Relaxed structures from a DFT study of Be on In's site at the perfect screw dislocation in InP (F-43m)

They can include metastable forms and reference structures, such as a clean host or a free molecule. Learned potentials proposed many of the starting structures, and made any amorphous part.

The defect in the dipole's cell (BeIn287P288, charge -1), relaxed in r2SCAN:
576
Lattice="22.1075 -20.4519 2.0873 21.4886 20.4519 -2.0897 0 0 16.707" pbc="T T T"
In 31.321 10.635 -1.024
P 14.395 9.728 -0.797
P 28.897 9.838 -0.798
In 14.39 7.174 -0.703
P 26.493 6.424 -0.605
P 21.647 9.805 -0.569
In 16.802 10.596 -0.637
In 24.057 10.675 -0.613
P 16.799 13.149 -0.605
In 26.459 14.105 -0.638
P 19.251 6.376 -0.542
In 21.659 7.247 -0.521
P 24.048 13.235 -0.54
In 19.199 14.022 -0.511
In 19.284 3.824 -0.381
P 19.178 16.575 -0.349
In 21.574 17.459 -0.325
In 42.365 0.415 0.026
P 21.494 20.006 -0.026
In 6.019 0.499 0.106
In 31.31 0.454 0.146
P 26.807 -3.793 0.401
In 14.701 -3.076 0.412
P 5.917 3.038 0.414
In 37.387 3.719 0.447
In 29.252 -2.939 0.47
P 34.994 2.777 0.625
P 12.348 -4.049 0.738
In 8.325 3.855 0.677
P 31.637 -7.2 0.85
In 12.285 -6.568 0.818
P 8.33 6.421 0.78
In 32.553 7.214 0.918
P 10.748 9.787 1.015
P 32.551 9.78 1.028
P 33.877 -3.654 1.078
In 10.747 7.224 1.129
P 9.838 -7.255 1.183
In 34.004 -6.244 1.18
P 30.12 6.463 1.24
In 13.162 10.63 1.232
In 30.14 3.919 1.302
In 27.694 10.694 1.323
P 13.231 2.891 1.379
P 15.614 6.342 1.421
P 27.695 13.259 1.414
P 11.15 -0.615 1.521
In 18.025 7.205 1.53
In 25.285 7.277 1.489
P 18.016 9.762 1.468
P 25.279 9.837 1.463
In 20.424 10.633 1.521
In 15.56 14.013 1.459
P 4.94 -3.786 1.643
In 36.327 -3.053 1.59
In 7.339 -2.878 1.564
P 27.746 3.007 1.627
In 15.628 3.783 1.584
P 22.875 6.404 1.574
P 20.413 13.19 1.577
In 22.818 14.062 1.568
P 20.497 2.966 1.739
In 22.9 3.847 1.731
P 22.784 16.615 1.746
P 36.243 -0.5 1.977
In 13.46 0.383 2.003
In 27.72 0.441 1.979
P 18.203 -0.466 2.113
P 25.341 -0.421 2.064
In 20.598 0.42 2.061
In 38.671 0.372 2.085
In 2.381 0.455 2.082
P 7.235 -0.356 2.172
P 20.804 -17.488 2.404
In 23.203 -16.6 2.412
P 23.124 -3.836 2.386
In 18.289 -3.016 2.385
In 25.538 -2.957 2.434
P 15.888 -3.895 2.526
P 38.641 2.915 2.501
In 4.716 3.878 2.521
P 23.181 -14.045 2.563
In 18.32 -13.272 2.604
In 25.589 -13.173 2.643
In 20.735 -9.827 2.611
P 20.732 -7.268 2.556
In 23.142 -6.389 2.563
P 15.911 -14.158 2.71
P 18.326 -10.708 2.666
P 25.591 -10.614 2.67
P 28.007 -7.178 2.72
In 15.895 -6.452 2.664
P 30.462 -3.761 2.715
In 11.037 -3.022 2.697
In 28 -9.733 2.811
P 9.553 3.126 2.837
In 33.785 3.749 2.815
In 13.485 -9.865 2.884
P 13.49 -7.308 2.921
In 30.433 -6.327 2.9
P 33.783 6.325 2.949
In 9.483 0.59 3.087
In 31.301 0.559 3.099
In 31.331 10.661 3.153
P 35.258 -7.263 3.255
In 8.626 -6.336 3.316
P 11.982 6.352 3.269
In 32.877 -3.026 3.396
P 31.353 3.098 3.376
In 11.988 3.781 3.391
In 28.913 7.273 3.374
P 14.371 9.781 3.373
P 28.91 9.837 3.386
P 8.662 -3.76 3.515
In 14.389 7.217 3.471
In 16.789 10.616 3.536
In 26.456 14.094 3.532
P 19.242 6.358 3.636
P 26.499 6.431 3.571
P 21.643 9.795 3.608
In 24.053 10.665 3.565
P 16.777 13.173 3.563
P 24.046 13.224 3.635
P 37.639 -3.885 3.657
P 16.853 2.922 3.722
In 26.528 3.873 3.7
In 21.65 7.237 3.654
In 19.185 14.037 3.666
In 3.697 -2.952 3.779
In 40.043 -3.021 3.822
P 24.123 3 3.831
In 19.264 3.801 3.799
P 19.145 16.592 3.825
In 21.55 17.469 3.855
P 39.99 -0.471 4.107
P 29.049 -0.36 4.057
In 16.898 0.384 4.137
In 24.196 0.452 4.144
P 14.458 -0.488 4.249
P 3.532 -0.417 4.163
P 21.814 -0.444 4.161
In 35.247 0.373 4.217
In 42.38 0.415 4.161
In 5.904 0.455 4.248
P 21.455 20.017 4.164
P 24.424 -17.451 4.48
In 19.56 -16.656 4.513
P 19.509 -3.873 4.48
In 21.913 -2.991 4.456
In 19.525 -6.428 4.642
P 26.752 -3.783 4.586
In 14.637 -3.034 4.588
P 5.942 3.018 4.594
In 37.421 3.771 4.642
P 19.549 -14.096 4.677
P 26.802 -14.02 4.737
In 21.956 -13.214 4.657
P 21.955 -10.654 4.703
In 24.367 -9.778 4.744
P 17.119 -7.305 4.736
P 24.363 -7.219 4.674
In 29.158 -2.88 4.668
P 32.95 -0.635 4.686
In 14.708 -13.293 4.832
In 17.119 -9.862 4.768
In 26.777 -6.341 4.774
P 35.026 2.886 4.841
In 29.21 -13.165 4.924
P 14.715 -10.735 4.926
P 29.209 -10.612 4.917
P 12.196 -3.78 4.887
In 8.325 3.966 4.9
P 31.636 -7.246 5.038
In 12.232 -6.376 4.987
P 8.315 6.498 4.973
In 32.547 7.201 5.084
In 31.63 -9.8 5.152
P 10.749 9.794 5.199
P 32.548 9.77 5.196
In 10.753 7.234 5.306
P 9.833 -7.221 5.364
In 34.085 -6.548 5.384
P 34.128 -4.031 5.435
P 30.13 6.403 5.434
In 30.135 3.83 5.536
In 13.168 10.608 5.464
In 27.683 10.692 5.494
P 13.213 2.83 5.59
P 15.602 6.328 5.59
P 18.009 9.762 5.634
P 25.274 9.827 5.64
P 27.677 13.249 5.593
In 7.361 -2.925 5.716
P 22.872 6.403 5.748
In 18.014 7.201 5.703
In 25.281 7.267 5.666
In 20.42 10.634 5.693
P 20.412 13.194 5.745
In 15.571 13.998 5.662
In 22.821 14.068 5.739
P 4.947 -3.803 5.815
In 36.482 -3.081 5.791
P 27.721 3.031 5.809
In 15.612 3.76 5.769
P 20.5 2.964 5.91
In 22.904 3.847 5.9
P 22.789 16.625 5.912
In 9.459 0.552 6.041
In 27.838 0.49 6.123
P 18.198 -0.479 6.208
P 36.561 -0.54 6.175
P 25.43 -0.397 6.245
In 20.584 0.415 6.2
P 7.12 -0.417 6.3
In 38.89 0.395 6.267
In 2.361 0.453 6.295
In 13.356 0.347 6.435
In 18.278 -3.025 6.543
P 20.799 -17.491 6.571
In 23.199 -16.608 6.581
P 23.125 -3.826 6.58
In 25.531 -2.937 6.637
P 23.181 -14.051 6.736
P 20.737 -7.259 6.742
In 23.147 -6.383 6.748
P 15.879 -3.91 6.657
P 38.684 2.924 6.674
In 4.71 3.876 6.672
In 18.333 -13.251 6.784
In 25.588 -13.175 6.82
P 25.583 -10.619 6.845
In 20.741 -9.817 6.793
In 15.892 -6.466 6.823
P 15.927 -14.119 6.901
P 18.332 -10.691 6.851
P 27.99 -7.204 6.892
P 30.41 -3.798 6.864
In 13.48 -9.871 7.019
In 27.997 -9.76 6.984
P 13.479 -7.311 7.016
P 32.945 -0.619 6.953
P 9.541 2.987 6.968
In 33.739 3.77 7.028
In 30.408 -6.355 7.071
In 11.042 -3.13 7.129
P 33.768 6.341 7.133
In 31.323 10.636 7.329
In 32.845 -3.133 7.432
P 11.968 6.344 7.444
In 8.605 -6.357 7.507
In 11.94 3.779 7.543
In 28.899 7.285 7.526
P 35.266 -7.29 7.552
P 11.15 -0.614 7.61
P 31.345 2.974 7.607
P 14.387 9.739 7.567
P 28.898 9.839 7.555
P 8.613 -3.797 7.729
P 26.495 6.423 7.749
In 14.388 7.181 7.652
In 16.798 10.598 7.718
In 24.057 10.675 7.739
In 26.459 14.104 7.713
P 19.25 6.377 7.809
In 21.659 7.247 7.831
P 21.646 9.805 7.782
P 16.793 13.153 7.752
P 24.047 13.234 7.811
In 19.196 14.026 7.845
P 37.653 -3.902 7.913
In 3.706 -2.94 7.947
P 16.885 2.937 7.9
In 26.517 3.865 7.907
In 40.048 -3.025 8.033
P 24.111 2.999 8.009
In 19.284 3.824 7.971
P 19.16 16.579 8.017
In 21.561 17.459 8.033
In 35.144 0.329 8.141
P 3.616 -0.4 8.338
P 21.779 -0.436 8.328
P 28.932 -0.421 8.289
In 17.103 0.408 8.308
In 24.177 0.449 8.289
P 21.489 20.006 8.33
P 14.771 -0.533 8.4
P 39.983 -0.48 8.374
In 42.364 0.416 8.38
In 6.017 0.497 8.461
In 21.895 -2.983 8.638
In 31.278 0.536 8.562
P 24.414 -17.449 8.658
In 19.588 -16.636 8.692
P 19.487 -3.864 8.657
In 21.968 -13.209 8.832
In 19.513 -6.421 8.821
P 26.762 -3.799 8.77
In 14.703 -3.075 8.765
P 5.916 3.037 8.769
In 37.408 3.743 8.8
P 19.562 -14.083 8.853
P 26.804 -14.018 8.915
P 21.961 -10.652 8.88
In 17.107 -9.853 8.949
In 24.37 -9.779 8.924
P 17.102 -7.291 8.917
P 24.365 -7.223 8.854
In 29.181 -2.928 8.893
In 14.695 -13.266 9.015
In 26.777 -6.353 8.955
P 35.011 2.821 8.981
In 8.325 3.853 9.032
In 29.207 -13.142 9.135
P 14.69 -10.698 9.105
P 29.213 -10.59 9.108
P 12.35 -4.048 9.09
P 8.329 6.419 9.137
P 31.629 -7.215 9.216
In 12.286 -6.568 9.171
In 31.64 -9.778 9.336
In 32.555 7.22 9.273
P 10.747 9.785 9.376
P 32.552 9.786 9.382
P 9.839 -7.254 9.536
In 10.746 7.221 9.486
In 34.026 -6.36 9.591
P 30.117 6.486 9.603
In 13.161 10.621 9.616
P 33.975 -3.775 9.707
P 13.231 2.891 9.733
In 30.13 3.949 9.675
In 27.694 10.693 9.676
P 15.614 6.342 9.774
In 25.285 7.277 9.842
P 18.016 9.762 9.819
P 25.279 9.837 9.815
P 27.696 13.259 9.766
In 15.566 14.01 9.826
In 7.337 -2.879 9.917
P 11.15 -0.615 9.873
In 15.628 3.784 9.936
P 22.876 6.405 9.926
In 18.025 7.205 9.882
In 20.424 10.633 9.873
P 20.413 13.19 9.929
In 22.819 14.062 9.92
P 4.939 -3.788 9.995
In 36.413 -3.039 9.993
P 27.745 3.009 9.986
P 20.497 2.966 10.091
In 22.9 3.847 10.084
P 22.783 16.615 10.098
P 36.237 -0.49 10.339
In 27.72 0.443 10.342
P 25.342 -0.42 10.423
In 13.459 0.383 10.356
In 20.599 0.421 10.415
In 38.673 0.379 10.445
In 2.377 0.454 10.437
P 18.204 -0.466 10.465
P 7.235 -0.357 10.525
In 18.289 -3.015 10.74
P 20.805 -17.487 10.757
In 23.205 -16.599 10.765
P 23.124 -3.833 10.752
In 25.538 -2.954 10.823
P 23.182 -14.044 10.917
P 20.733 -7.264 10.912
In 23.143 -6.386 10.924
P 15.888 -3.894 10.88
P 38.647 2.921 10.855
In 4.716 3.879 10.875
In 18.328 -13.263 10.958
In 25.589 -13.172 10.997
P 18.329 -10.701 11.021
P 25.591 -10.613 11.024
In 20.738 -9.823 10.967
In 15.896 -6.45 11.019
In 11.037 -3.022 11.05
P 15.918 -14.141 11.063
P 28.007 -7.175 11.078
P 30.474 -3.754 11.087
In 13.487 -9.862 11.239
In 27.999 -9.731 11.168
P 9.552 3.125 11.191
In 33.789 3.757 11.18
P 13.491 -7.305 11.275
In 30.432 -6.321 11.268
P 33.784 6.331 11.305
In 9.483 0.589 11.441
In 31.288 0.564 11.529
In 31.331 10.662 11.509
P 11.983 6.35 11.625
P 35.261 -7.272 11.68
In 8.627 -6.336 11.669
P 31.356 3.108 11.735
In 11.988 3.779 11.745
In 28.909 7.282 11.738
P 14.377 9.77 11.741
P 28.908 9.844 11.744
In 14.391 7.208 11.829
P 8.662 -3.761 11.867
P 26.497 6.434 11.926
In 16.794 10.611 11.892
In 24.054 10.665 11.917
P 16.784 13.166 11.924
In 26.457 14.094 11.885
In 32.854 -3.048 11.951
P 19.242 6.358 11.988
In 21.65 7.236 12.006
P 21.645 9.794 11.959
P 24.048 13.224 11.987
In 19.19 14.034 12.022
P 37.627 -3.892 12.08
In 3.696 -2.953 12.131
P 16.853 2.921 12.073
In 26.525 3.876 12.058
In 40.032 -3.022 12.205
P 24.121 3.003 12.185
In 19.263 3.8 12.152
P 19.154 16.589 12.188
In 21.555 17.47 12.21
P 29.039 -0.384 12.416
P 39.984 -0.469 12.468
P 3.532 -0.417 12.516
P 21.813 -0.442 12.516
In 16.897 0.383 12.49
In 42.376 0.416 12.517
In 24.195 0.455 12.501
P 21.456 20.017 12.517
P 14.458 -0.488 12.603
In 35.234 0.354 12.601
In 5.904 0.456 12.601
P 24.423 -17.451 12.835
P 19.506 -3.872 12.836
In 21.909 -2.989 12.817
In 19.566 -16.652 12.868
In 14.636 -3.034 12.941
P 5.942 3.019 12.948
P 19.553 -14.092 13.031
In 21.961 -13.21 13.012
P 24.373 -7.212 13.03
In 19.524 -6.426 12.998
P 26.8 -3.77 12.955
In 37.422 3.768 12.998
P 26.802 -14.017 13.091
P 21.961 -10.65 13.058
In 17.12 -9.86 13.123
In 24.373 -9.771 13.1
P 17.119 -7.303 13.091
In 26.788 -6.327 13.139
In 29.238 -2.9 13.114
P 32.938 -0.651 13.109
In 14.71 -13.289 13.189
P 12.194 -3.78 13.241
P 35.028 2.877 13.195
In 29.21 -13.161 13.279
P 14.715 -10.732 13.281
P 29.211 -10.607 13.272
In 12.231 -6.375 13.342
In 8.325 3.967 13.253
P 8.316 6.499 13.326
P 31.635 -7.238 13.396
In 32.546 7.2 13.442
In 31.629 -9.788 13.51
P 10.751 9.796 13.552
P 32.548 9.769 13.551
P 9.833 -7.22 13.718
In 10.754 7.238 13.66
In 34.063 -6.476 13.781
P 30.13 6.4 13.792
In 13.167 10.616 13.822
P 13.213 2.828 13.944
In 30.138 3.827 13.899
P 15.606 6.319 13.944
In 27.681 10.696 13.851
P 27.676 13.252 13.948
In 25.279 7.269 14.021
P 18.015 9.757 13.989
P 25.273 9.829 13.994
In 20.424 10.632 14.046
In 15.569 13.996 14.017
P 33.991 -3.976 14.064
In 7.362 -2.925 14.068
In 15.614 3.754 14.123
P 22.87 6.405 14.102
In 18.017 7.197 14.057
P 20.419 13.19 14.098
In 22.826 14.067 14.092
P 4.949 -3.803 14.165
In 36.388 -3.1 14.197
P 27.721 3.032 14.162
P 20.498 2.965 14.264
In 22.901 3.85 14.255
P 22.799 16.624 14.263
In 9.46 0.552 14.394
P 36.553 -0.554 14.548
In 27.838 0.49 14.477
P 18.197 -0.479 14.561
P 25.429 -0.398 14.598
In 20.582 0.417 14.553
In 38.875 0.39 14.627
In 2.362 0.455 14.648
P 7.12 -0.417 14.652
In 13.355 0.346 14.789
P 20.801 -17.489 14.928
In 23.201 -16.603 14.936
P 23.134 -3.823 14.933
In 18.273 -3.024 14.897
P 15.875 -3.91 15.011
In 25.546 -2.939 14.991
P 38.68 2.92 15.031
In 4.712 3.88 15.025
P 23.187 -14.045 15.091
In 18.334 -13.251 15.138
In 20.743 -9.816 15.147
P 20.74 -7.257 15.096
In 23.151 -6.38 15.101
In 25.595 -13.163 15.174
P 18.334 -10.691 15.205
P 25.6 -10.604 15.199
P 28.033 -7.167 15.244
In 15.891 -6.466 15.177
P 30.67 -3.706 15.239
P 15.927 -14.122 15.256
In 28.015 -9.728 15.337
P 9.542 2.987 15.321
In 13.48 -9.872 15.374
P 13.477 -7.312 15.371
In 30.45 -6.256 15.421
P 32.936 -0.897 15.366
In 33.741 3.756 15.383
In 11.042 -3.13 15.483
P 33.767 6.33 15.487
Be 32.835 -3.096 15.68
P 11.969 6.343 15.796
P 35.267 -7.288 15.911
In 8.605 -6.356 15.862
P 31.357 2.921 15.945
In 11.94 3.778 15.896
In 28.899 7.283 15.882
P 11.15 -0.614 15.965
P 8.612 -3.797 16.082
P 37.656 -3.909 16.268
In 3.713 -2.939 16.299
P 16.886 2.935 16.255
In 26.516 3.865 16.26
In 40.044 -3.028 16.388
P 24.109 3 16.361
In 35.074 0.251 16.499
P 28.927 -0.425 16.636
In 24.175 0.45 16.639
P 39.986 -0.483 16.726
P 3.619 -0.399 16.69
P 21.776 -0.436 16.681
In 17.102 0.407 16.662
P 14.771 -0.534 16.754
P 24.416 -17.447 17.012
In 19.584 -16.638 17.048
P 19.485 -3.864 17.008
In 21.891 -2.983 16.985
P 19.562 -14.084 17.207
In 21.968 -13.208 17.186
P 21.965 -10.651 17.233
P 24.374 -7.22 17.204
In 19.511 -6.422 17.173
P 26.807 -14.014 17.268
In 17.105 -9.855 17.302
In 24.375 -9.776 17.275
P 17.101 -7.294 17.27
In 26.788 -6.345 17.298
In 14.693 -13.272 17.371
In 29.209 -13.134 17.486
P 14.689 -10.704 17.458
P 29.22 -10.581 17.459
In 31.645 -9.759 17.684
